Task: estimate the HSE06 result for a W-on-Hf substitution complexed with a Sn-on-Hf substitution (WHf–SnHf) in monoclinic hafnium oxide (P21/c, #14) (spin-1/2 center with charge -1 and roughly C1 symmetry) (remark: this charge is never the stable one; may be spin-contaminated).
Answer: total net spin on hafnium atoms -0.01 electrons, total net spin on oxygen atoms -0.07 electrons, total net spin on tin atoms -0.38 electrons and total net spin on tungsten atoms 1.46 electrons

Task: estimate the r²SCAN on HSE06 geometries result for an interstitial Na atom complexed with a B-on-Si substitution (Na_i–B_Si) in alpha-quartz silica (charge -1, spin 1/2, about C1 symmetry, nucleus: O with 2 Si at 1.60 to 1.75 Å and 1 Na at 2.23 Å, 1.75 Å from the atom with the most spin) (remark: this charge is never the stable one; in a test radical the isotropic part was over 25% off the all-electron value).
Answer: ¹⁷O isotropic hyperfine coupling constant -168 MHz and anisotropic part b of the ¹⁷O hyperfine interaction (A∥ = a_iso + 2b) -15.3 MHz